Computed values

A (111) slab of D03 TaW₃ was studied in r2SCAN meta-GGA, where its surface energy equals 3.81 J/m².

A (10-10) slab of Sc₃AlN₂ (P6₃/mmc) was studied in r2SCAN meta-GGA, where its surface energy equals 1.38 J/m².

The (112) surface of AgMg8Hg7Te16 (P-4) was studied in r2SCAN meta-GGA, where its surface energy equals 0.27 J/m².

Within r2SCAN meta-GGA, a (10-10) slab of MgTiTa₂N₄ (P-3m1) is found to have a surface energy of 2.25 J/m².

Within r2SCAN meta-GGA, a (312) slab of LiMnSe₂ (I-42d) is found to have a surface energy of 0.45 J/m².

A (001) slab of Ti₈TaW₁₁N₂₀ (Pm) was studied in r2SCAN meta-GGA, where its surface energy equals 2.37 J/m².

A (001) slab of CuSiO₃ (C2/m) was studied in r2SCAN+U+rVV10, where its surface energy equals 0.15 J/m².

Within r2SCAN+rVV10, a (20-21) slab of hexagonal Al₄SiC₄ (remark: may be polar) is found to have a surface energy of 2.26 J/m².

A (100) slab of Y₄PdGa₁₂ (Im-3m) was studied in r2SCAN meta-GGA, where its surface energy equals 1.18 J/m².

A (011) slab of ZrTaVIr₃Sn₂Bi (Cm) was studied in r2SCAN meta-GGA (remark: may be polar), where its surface energy equals 1.74 J/m².

A (100) slab of Be₂SnSiAs₄ (Pc) was studied in r2SCAN meta-GGA, where its surface energy equals 0.79 J/m².

A (10-14) slab of minrecordite (CaZn(CO₃)₂) was studied in r2SCAN meta-GGA, where its surface energy equals 0.49 J/m².

Within r2SCAN+rVV10, a (131) slab of Ba₅Bi₂S₂ (Cmc2₁) is found to have a surface energy of 0.49 J/m².

Within r2SCAN meta-GGA, a (131) slab of CrNiB₃ (Cmcm) is found to have a surface energy of 2.01 J/m².

Within r2SCAN meta-GGA, a (211) slab of CdZn₂F₆ (P4₂/mnm) (remark: perhaps lowered by a distortion) is found to have a surface energy of 0.61 J/m².

Within r2SCAN meta-GGA, a (301) slab of CsNa₂VS₄ (I-42m) is found to have a surface energy of 0.28 J/m².